First-principles data

crystal; symmetry; theory; result
AlB4Li2; R-3m, #166; r²SCAN; mean atomic volume 10.4 Å3/atom
CoGeTa; F-43m, #216; r²SCAN; mean atomic volume 15.1 Å3/atom
CdTe3; P-3m1, #164; r2SCAN+D4; "volumetric mass density 6.04 g cm⁻³; energy relative to competing phases 256 meV per atom; DOS(EF) 0.85 per eV per atom"
Sr23SiO24; Pm; r²SCAN; bulk modulus K 85 GPa